Computed values

double perovskite MnNiDy2O6 was studied in r²SCAN+U, where its net magnetic moment excluding 4f moments equals 5 μB per formula unit and its non-4f contribution to the magnetisation equals 0.54 T.

Cr2CeIO8 (space group Cmmm) was studied in r2SCAN, where its iodine 5p occupation number per atom equals 1.8, its DOS-weighted average of E − E_F over occupied I 5p states equals -7.82 eV, its oxygen 2p occupation number per atom equals 4.8 and its DOS-weighted average of E − E_F over occupied O 2p states equals -3.81 eV.

Within r²SCAN+rVV10, Y2CaTe4 (space group P2/m) is found to have a mean atoms-in-molecules (AIM) charge on Ca of 1.47 e, a mean atoms-in-molecules (AIM) charge on Y of 1.86 e and a mean atoms-in-molecules (AIM) charge on Te of -1.30 e.

Within r2SCAN, wurtzite MnO is found to have a mean Mn spin magnetic moment including the spin polarization it induces of 4.81 μ_B.

Within r²SCAN shifted to the HSE06 gap, Ti4Ag2O9 (space group C2/m) is found to have an optical absorption edge at 1 μm⁻¹ (direct transitions only) of 3.21 eV, a calculated absorption onset energy minus bandgap of 0.04 eV, an optical absorption edge at 10 μm⁻¹ (direct transitions only) of 4.08 eV, a coefficient of direct absorption for 589 nm light of 0.00 per μm and a theoretical maximum power conversion efficiency of a 0.5 μm thick solar cell from direct absorption of 2.0 %.

AlSnO(BO3) (space group Pnma) was studied in r²SCAN shifted to the HSE06 gap, where its RI at 589 nm (along a) equals 1.97, its RI at 589 nm (along b) equals 2.19 and its index of refraction along c at a wavelength of 589 nm equals 2.01.

LaCsSeS (space group R3m) was studied in r²SCAN+rVV10 shifted to the HSE06 gap, where its refractive index in the long-wavelength limit equals 2.18, its ε_inf equals 4.77, its RI at 589 nm equals 2.30, its birefringence in the long-wavelength limit equals 0.080, its double refraction for 589 nm light equals 0.105 and its Abbe number V_d equals 13.

Au6MnGe (space group I4/mmm) was studied in r2SCAN, where its mean atoms-in-molecules (AIM) charge on Mn equals 1.07 e, its mean atoms-in-molecules (AIM) charge on Au equals -0.26 e and its mean atoms-in-molecules (AIM) charge on Ge equals 0.50 e.

HfNiLa2S5 (space group Cmc2_1) was studied in r2SCAN, where its Ni–S nearest-neighbor distance equals 2.21 Å, its Hf–S nearest-neighbor distance equals 2.43 Å and its La–S nearest-neighbor distance equals 2.84 Å.

PtCo2Rb2S4 (space group Fmmm) was studied in r2SCAN, where its hole effective mass along [010] equals 3.5 m_e, its a-axis hole mass m_h,a equals 9.3 m_e and its hole effective mass along c equals 12 m_e.

Rh2RuScB (space group P4/mmm) was studied in r2SCAN, where its Rh–B nearest-neighbor distance equals 2.04 Å, its Ru–B nearest-neighbor distance equals 2.06 Å and its Sc–Ru nearest-neighbor distance equals 2.88 Å.

Cs2KAmBr6 (space group Fm-3m) was studied in r²SCAN+rVV10, where its Am local moment equals 5.82 μ_B.

Within r2SCAN, GaIr2 (space group C2/m) is found to have a 400–700 nm absorption cross section per volume of a sphere in water in the small-particle limit of 12 μm²/μm³ and a 700–1350 nm absorption cross section per volume of a sphere in water in the small-particle limit of 4.1 μm²/μm³.

ZnPd4La2P3 (space group P-4m2) was studied in r2SCAN, where its size of the Zn NMR quadrupolar coupling C_Q equals 1.00 MHz and its position of the highest-frequency peak in the zinc NQR spectrum equals 0.300 MHz.

Within r2SCAN, TiFeRbS3 (space group Cmcm) is found to have a mean atoms-in-molecules (AIM) charge on Rb of 0.83 e, a mean atoms-in-molecules (AIM) charge on Fe of 0.93 e, a mean atoms-in-molecules (AIM) charge on Ti of 1.69 e and a mean atoms-in-molecules (AIM) charge on S of -1.15 e.

Ba3MgW2O9 (space group C2) was studied in r²SCAN+U, where its B/G ratio equals 1.82, its speed of longitudinal sound waves equals 5.61 km/s, its transverse wave speed c_T equals 3.16 km/s, its mean sound velocity v_m equals 3.51 km/s, its Debye temperature equals 439 K and its κ_L,min equals 1.2 W/mK.

Rb6I3Br2Cl (space group C2/m) was studied in r²SCAN+rVV10, where its rubidium 4p occupation number per atom equals 6.0, its VBM-referenced center of mass of the occupied Rb 4p partial DOS equals -9.38 eV, its iodine 5p occupation number per atom equals 5.7, its VBM-referenced center of mass of the occupied I 5p partial DOS equals -0.43 eV, its bromine 4p occupation number per atom equals 5.8 and its VBM-referenced center of mass of the occupied Br 4p partial DOS equals -1.09 eV.

CoGdO3 (space group Pnma) was studied in r²SCAN+U, where its average volume per atom equals 10.6 Å3/atom.

Within r2SCAN, FeNb2B2 (space group P4/mbm) is found to have a magnetic moment per atom of 0.00 Bohr magnetons per atom.

As measured, Ce4Si3S12 (R3c) has a band gap of 2.38 eV (trigonal). Ce4Si3S12 (space group R3c) was studied in HSE06, where its calculated electronic band gap equals 3.00 eV.

Zn2AuAg8 (space group C2/m) was studied in r2SCAN, where its silver 4d occupation number per atom equals 9.9, its DOS-weighted average of E − E_F over occupied Ag 4d states equals -4.92 eV, its gold 5d occupation number per atom equals 9.8, its DOS-weighted average of E − E_F over occupied Au 5d states equals -4.66 eV, its zinc 3d occupation number per atom equals 10 and its DOS-weighted average of E − E_F over occupied Zn 3d states equals -7.69 eV.

Within r2SCAN, Zr4IrZn (space group I422) is found to have an ε′(633 nm) of -5.2 and an Im(ε) at 633 nm of 20.

BaCa2(PO4)2 (space group R-3) was studied in r2SCAN, where its bulk modulus B_0 equals 88 GPa.

Within r²SCAN+rVV10 shifted to the HSE06 gap, SrCa2PbBr8 (space group P2/m) is found to have an optical absorption edge at 1 μm⁻¹ (direct transitions only) of 4.71 eV, a calculated absorption onset energy minus bandgap of 0.03 eV, an optical absorption edge at 10 μm⁻¹ (direct transitions only) of 4.90 eV, a coefficient of direct absorption for 589 nm light of 0.00 per μm and a theoretical maximum power conversion efficiency of a 0.5 μm thick solar cell from direct absorption of 0.0 %.

Na2CeCuF8 (space group P-1) was studied in r2SCAN, where its density of states effective mass for electrons equals 17 m_e, its effective density of states in the conduction band at 300 K equals 1.7e+21 per cm³, its energy of the next same-spin conduction band above the lowest conduction band equals 0.03 eV, its separation between the spin-up and spin-down conduction band minima equals 0.03 eV, its hole effective mass m_h* equals 6.3 m_e and its hole DOS effective mass equals 8.2 m_e.

Within r²SCAN+U, rhombohedral ZrCoF6 (space group R-3) is found to have an elastic constant C11 of 36.1 GPa, an elastic constant C12 of -21.3 GPa, an elastic constant C13 of 10.8 GPa, an elastic constant C33 of 56.8 GPa, an elastic constant C44 of 31.8 GPa and an elastic constant C14 of -16.6 GPa.

Within r2SCAN, CuSbOSe (space group Aem2) is found to have an oxygen 2p occupation number per atom of 5.0, a VBM-referenced center of mass of the occupied O 2p partial DOS of -5.05 eV, a selenium 4p occupation number per atom of 4.8 and a VBM-referenced center of mass of the occupied Se 4p partial DOS of -3.65 eV.

Ce2N2S (space group P-3m1) was studied in r2SCAN, where its sulfur 3p occupation number per atom equals 4.6 and its VBM-referenced center of mass of the occupied S 3p partial DOS equals -2.13 eV.

Within r2SCAN, Ni6Mg2N (space group Fm-3m) is found to have a partial DOS of Ni 3d states at E_F per eV and Ni atom of 0.65 and a partial DOS of N 2p states at E_F per eV and N atom of 0.45.

CeCs2Cl5 (space group Pnma) was studied in r²SCAN+U, where its E above hull equals 0.0 meV atom⁻¹ and its crystal density equals 3.55 g/cc.

Tl2PdEu (space group Cmcm) was studied in r2SCAN, where its calculated electronic band gap equals 0.00 eV.

Within r2SCAN, Zn3AuLa (space group I4mm) is found to have a calculated band gap in the presence of spin-orbit coupling of 0.00 eV.